First-principles data

- BSb (P42/mnm), +1.2% shear strain between [110] and [001]: r2SCAN m<sub>h</sub>* (harmonic average over directions) 0.262 m0, strain energy per atom 0.650 meV per atom, τ 0.904 GPa
- tetragonal Sr<sub>4</sub>Hf<sub>3</sub>O<sub>10</sub> (I4/mmm): TASK m<sub>h</sub>* (harmonic average over directions) 1.428 m0
- tetragonal LiAgB<sub>2</sub>S<sub>4</sub> (I-4): vdW-DF-cx m<sub>h</sub>* (harmonic average over directions) 1.042 m0
- chalcopyrite silver aluminum diselenide (I-42d): MN15-L m<sub>h</sub>* (harmonic average over directions) 0.586 m0
- triclinic C<sub>6</sub>H<sub>12</sub>N<sub>2</sub>S<sub>4</sub> (P-1): PBEsol+D3 (remark: doubtful) m<sub>h</sub>* (harmonic average over directions) 3.584 m0
- orthorhombic C<sub>4</sub>H<sub>16</sub>Cl<sub>6</sub>N<sub>2</sub>Pt (Immm): r²SCAN+D3(BJ) (remark: doubtful) m<sub>h</sub>* (harmonic average over directions) 4.671 m0
- monoclinic CdBr<sub>3</sub> (C2): vdW-DF2 (remark: doubtful: it relaxed to a cell whose proportions differ from the given one's by over 8%) m<sub>h</sub>* (harmonic average over directions) 2.981 m0
- tetragonal Cd<sub>2</sub>GeSiN<sub>4</sub> (I-4): PBEsol m<sub>h</sub>* (harmonic average over directions) 1.053 m0